Computed values

AlN (space group P-6m2) | rev-vdW-DF2 | shear modulus (Hill average): 49.61 GPa | Young's modulus (Hill average): 128.5 GPa | elastic constant C11: 404.6 GPa | elastic constant C12: 278.3 GPa | elastic constant C13: 32.30 GPa | elastic constant C33: 38.63 GPa; vs measured: AlN (P63mc): shear modulus = 130 GPa; AlN (hexagonal, P63mc): Young's modulus = 350 GPa (ceramic)
NaH3SeO5 (space group Cc) | DFT-PBEsol | shear modulus (Hill average): 11.61 GPa | Young's modulus (Hill average): 30.13 GPa | highest zone-centre vibration of the computed cell: 3356 cm⁻¹ | Poisson's ratio (Hill average): 0.298 | longitudinal speed of sound in a polycrystal: 3.910 km/s | transverse speed of sound in a polycrystal: 2.098 km/s
Ga2NP (space group P3m1) | PET-OMAD-S (machine-learned potential) | shear modulus (Hill average): 56.47 GPa | Young's modulus (Hill average): 144.4 GPa | elastic constant C11: 176.8 GPa | elastic constant C12: 68.03 GPa | elastic constant C13: 62.07 GPa | elastic constant C33: 246.4 GPa
Fe3Rh3SiGe2 (space group P-6) | SevenNet-l3i5 (machine-learned potential) | shear modulus (Hill average): 40.96 GPa | Young's modulus (Hill average): 113.7 GPa | highest zone-centre vibration of the computed cell: 336.9 cm⁻¹ | Poisson's ratio (Hill average): 0.388 | longitudinal speed of sound in a polycrystal: 5.150 km/s | transverse speed of sound in a polycrystal: 2.205 km/s
ordered Cs0.5Rb0.5Cl (space group P4/mmm) | PET-OMat-S (machine-learned potential) | shear modulus (Hill average): 6.74 GPa | Young's modulus (Hill average): 17.30 GPa | elastic constant C11: 21.85 GPa | elastic constant C12: 12.72 GPa | elastic constant C13: 5.50 GPa | elastic constant C33: 29.02 GPa
ordered In0.25Ga0.25Al0.5Sb (space group Pm) | DFT-PBEsol | shear modulus (Hill average): 26.24 GPa | Young's modulus (Hill average): 67.04 GPa | Poisson's ratio (Hill average): 0.278 | Vickers hardness (empirical estimate): 3.962 GPa | longitudinal speed of sound in a polycrystal: 4.147 km/s | transverse speed of sound in a polycrystal: 2.301 km/s
INa (space group F-43m) | DFT-PBE | shear modulus (Hill average): 2.01 GPa | Young's modulus (Hill average): 5.67 GPa | elastic constant C11: 12.25 GPa | elastic constant C12: 10.29 GPa | elastic constant C44: 3.22 GPa; vs measured: INa (Fm-3m): Young's modulus = 22 GPa; INa (rock salt, Fm-3m): shear modulus = 8.6 GPa (single crystal, 295 K, Hill average of single-crystal constants, ultrasonic pulse)
ordered TaNSe0.75S0.25 (space group I4mm) | PET-OMat-S (machine-learned potential) | shear modulus (Hill average): 73.36 GPa | Young's modulus (Hill average): 193.3 GPa | highest zone-centre vibration of the computed cell: 706.4 cm⁻¹ | energy of mixing from TaNS and TaNSe in the P4/nmm structure: 7.846 meV/atom | Poisson's ratio (Hill average): 0.317 | longitudinal speed of sound in a polycrystal: 5.117 km/s
Ga2InSb3 (space group Imm2) | DFT-PBEsol (remark: doubtful) | shear modulus (Hill average): 25.21 GPa | Young's modulus (Hill average): 64.44 GPa | Poisson's ratio (Hill average): 0.278 | Vickers hardness (empirical estimate): 3.807 GPa | longitudinal speed of sound in a polycrystal: 3.818 km/s | transverse speed of sound in a polycrystal: 2.117 km/s
ordered CuIn0.5Al0.5O2 (space group P-3m1) | DFT-PBEsol | shear modulus (Hill average): 47.99 GPa | Young's modulus (Hill average): 130.2 GPa | elastic constant C11: 199.3 GPa | elastic constant C33: 450.1 GPa | elastic constant C44: 24.12 GPa
NbFeCoSi (space group F-43m) | MACE-MPA-0 (machine-learned potential) | shear modulus (Hill average): 73.41 GPa | Young's modulus (Hill average): 202.9 GPa | elastic constant C11: 346.4 GPa | elastic constant C12: 256.6 GPa | elastic constant C44: 102.0 GPa | Poisson's ratio (Hill average): 0.382
AsIn3P2 (space group Imm2) | RPBE | shear modulus (Hill average): 27.95 GPa | Young's modulus (Hill average): 70.48 GPa | Poisson's ratio (Hill average): 0.261 | Vickers hardness (empirical estimate): 4.220 GPa | longitudinal speed of sound in a polycrystal: 4.316 km/s | transverse speed of sound in a polycrystal: 2.454 km/s